We ran r2SCAN+rVV10 on the (101) face of CdSe₄Y₂ (space group No. 62) and found that its surface energy σ is 0.70 J/m2.
When the (001) face of KNb₇O₁₉Pd (space group No. 7) is calculated with DFT-r2SCAN, the surface energy σ is 1.00 J/m2.
We ran r2SCAN+rVV10 on KNaNb₂Te₄ (space group No. 164) and found that its V/N is 26.5 Å3/atom.
When Ag₄Cl₁₆LaNd₃ (space group No. 81) is calculated with r2SCAN+rVV10 (on a learned potential's structures, which DFT didn't relax again where its forces were small, with any size correction from that potential's own relaxations), the migration energy for vacancy-mediated Cl diffusion along the most favorable pathway is 0.31 eV.
We ran DFT-r2SCAN on Hg₆LaPt (space group No. 65) and found that its formation energy is -0.27 eV per atom.
When MgB₁₂H₁₂ (magnesium dodecahydro-closo-dodecaborate) (space group No. 146) is calculated with DFT-r2SCAN, the G-modulus is 12 GPa and the elastic modulus (E) is 30 GPa.
We ran DFT-r2SCAN on the (30-32) surface of YHf2B6 (space group P6/mmm) and found that its surface energy σ is 2.86 J/m2.
When CuMnRh₄Sr₄ (space group No. 10) is calculated with DFT-r2SCAN, the formation energy is -0.20 eV per atom.
We ran r2SCANh on Ag₈As₇O₃₂SiSr₇Tl (space group No. 8) and found that its V/N is 14.5 Å3/atom.
We ran DFT-HSE06 on Nd₂O₁₂Te₃ (space group No. 15) (remark: 4f levels left out) and found that its calculated bandgap energy is 3.51 eV.
We ran DFT-r2SCAN on As₂Mg (space group No. 98) and found that its theoretical density is 3.98 g/cc, its formation energy with respect to competing phases is 46 meV/atom and its energy of cohesion is 2.91 eV per atom.
When FeMn₂Rh₄Sb (space group No. 59) is calculated with DFT-r2SCAN, the G-modulus is 83 GPa and the elastic modulus (E) is 218 GPa.
When Be2C (space group Fm-3m) is calculated with the study of doping limits (r2SCAN, against HSE06's band edges), the E_F − E_V at the p-type doping limit is -0.74 eV, the n-type doping limit below the CBM is 0.36 eV and the max(n-type doping limit below CBM, p-type doping limit above VBM) is 0.36 eV.
When Ca₅Mo₆O₃₀Zn₇ (space group No. 1) is calculated with derived from HSE06, and from the study of self-trapping (r2SCAN, with the carrier's self-interaction removed), with any spin-orbit correction, the calculated electron polaron level relative to the valence band maximum, with any spin-orbit correction to E_g is 1.92 eV.
We ran DFT-HSE06 on NbXeF7 (space group P21/c) and found that its calculated direct band gap is 5.02 eV.
We ran DFT-HSE06 on CaNa₂O₄ (space group No. 14) and found that its net spin moment is 0.00 μB/atom.
When the (022̄1) face of O₂Pd₆Ra₉ (space group No. 148) is calculated with DFT-r2SCAN, the surface energy σ is 0.44 J/m2.
We ran r2SCAN+rVV10 on the (001) face of ordered W₀.₅Mo₀.₅O₃ (space group No. 4) and found that its ionization potential (semilocal DFT) is 8.39 eV and its depth of the conduction band minimum below the vacuum level in semilocal DFT is 6.13 eV.
We ran DFT-r2SCAN on the (211) surface of PtCuAu6 (space group Fm-3m) and found that its surface energy σ is 1.16 J/m2.
When CaGaSe₈Y₃Zn (space group No. 31) is calculated with DFT-HSE06, the calculated direct band gap is 2.89 eV and the calculated E_g (with SOC) is 2.66 eV.
When the (111̄) face of B₄BiO₁₂Sc₃ (space group No. 15) is calculated with DFT-r2SCAN, the surface energy σ is 0.81 J/m2.
When GaSe₄ThTl (space group No. 125) is calculated with DFT-r2SCAN, the V/N is 28.3 Å3/atom.
We ran DFT-r2SCAN on C₂Nb₂Zr (space group No. 12) and found that its G-modulus is 100 GPa and its elastic modulus (E) is 257 GPa.
We ran RPBE on the (110) face of Al₂CaCu₃ (space group No. 65) and found that its non-dissociative N₂ adsorption energy with the RPBE functional is -0.14 eV.